BiGa2Te4 (I4/m, #87); r²SCAN+rVV10; me* (∥ ab) 0.58 m_e; electron effective mass along c 1.1 m_e
La2NiRuO6 (R-3, #148); r²SCAN+U shifted to the HSE06 gap; theoretical onset–gap separation (E_onset − E_gap) 0.22 eV; direct-transition absorption onset at α = 10 × 10⁴ cm⁻¹ 2.08 eV; coefficient of direct absorption for 589 nm light 21 per μm; limiting efficiency of a 0.5-micrometre-thick solar cell based on the direct absorption spectrum 10.6 %